Calculated properties

With HSE06 on r²SCAN+rVV10 geometries, we obtain for a free-standing (100) film of 6 cation layers cut from non-polar orthorhombic (Pbcn) ZrO2 (indexed on a 5.0 × 5.6 × 5.2 Å cell, with 1 HF taken up on each face per 29 Å² cell) (remark: not checked against measurements; the Pbcn crystal isn't quite a minimum; sensitive to the arrangement of H; the k-mesh can miss a band edge) a mean electron affinity χ of the two faces, referenced to the bulk conduction band minimum of 3.04 eV.

With one-shot HSE06 on r²SCAN+rVV10 orbitals and geometries, we obtain for a substrate-free ultrathin film of anatase-type TiO₂ (parent space group I41/amd, (101) orientation, 6 cation layers) (2 × 1 lateral supercell, no passivation, Nd_Ti ×2 and V_O ×1 per 39 Å² cell, dopants in the mid-slab layers) (remark: not checked against measurements; one-shot gaps come out too wide in this compound; the k-mesh can miss a band edge; 4f levels left out) an electron affinity Eea of the termination with the higher vacuum energy of 4.27 eV, a χ (surface with lower E_vac) of 3.80 eV and a computed bandgap (counting any surface states) of 4.14 eV.

With HSE06 on r²SCAN+rVV10 geometries, we obtain for an unsupported (100) thin film of fluorite-structured CeO₂ (Fm-3m) with 6 cation layers (each surface carrying 1 added HF per 29 Å²) (remark: not checked against measurements; sensitive to the arrangement of H; the k-mesh can miss a band edge) a mean electron affinity χ of the two faces, referenced to the bulk conduction band minimum of 4.83 eV.

With one-shot HSE06 on r²SCAN+rVV10 orbitals and geometries, we obtain for a free-standing (101) slab of polar orthorhombic (Pca21) HfO₂ with 8 cation layers (c as the polar axis, biaxial strain of +1.5%, no adsorbates) (remark: not checked against measurements; it may have no barrier to the lower form; only metastable; the k-mesh can miss a band edge) an electron affinity χ of the positively poled surface, referenced to the bulk conduction band minimum of 0.44 eV and an electron affinity (EA) based on the bulk conduction band edge, on the face with negative polarisation charge of 2.05 eV.

Calculations on a freestanding Hf₀.₅Zr₀.₅O₂ membrane with (100) faces and 6 cation layers, derived from the centrosymmetric Pbcn polymorph (indices for lattice parameters 4.9, 5.7 and 5.2 Å, cation planes alternately Hf and Zr, ε_biaxial = -3%, pristine surfaces) with r²SCAN+rVV10 (remark: not checked against measurements; it may have no barrier to the lower form; only metastable; the k-mesh can miss a band edge) yield a bulk-based electron affinity of the surface with the higher vacuum level of 2.82 eV and an EA (bulk band edge, lower-vacuum-level surface) of 2.56 eV.

Calculations on a free-standing α-PbO₂-type (Pbcn) TiO₂(001) slab with 6 cation layers (4.5 × 5.5 × 4.9 Å cell setting, 2×1 lateral supercell, uptake of 5 H₂O per 50 Å² of each surface) with one-shot HSE06 on r²SCAN+rVV10 orbitals and geometries (remark: not checked against measurements; some molecules are loosely bound and turn easily; sensitive to the arrangement of H; one-shot gaps come out too wide in this compound; the k-mesh can miss a band edge) yield an average electron affinity (EA) of the top and bottom surfaces of 2.74 eV and a computed bandgap (counting any surface states) of 4.67 eV.

Calculations on a free-standing α-PbO₂-type (Pbcn) GeO₂(100) slab with 6 cation layers (3 adsorbed H₂O per face per 25 Å² surface unit cell, indices based on a 4.3 × 5.3 × 4.8 Å unit cell) with one-shot HSE06 on r²SCAN+rVV10 orbitals and geometries (remark: not checked against measurements; some molecules are loosely bound and turn easily; sensitive to the arrangement of H; the k-mesh can miss a band edge) yield a bulk-based electron affinity of the surface with the higher vacuum level of 4.26 eV and an EA (bulk band edge, lower-vacuum-level surface) of 4.17 eV.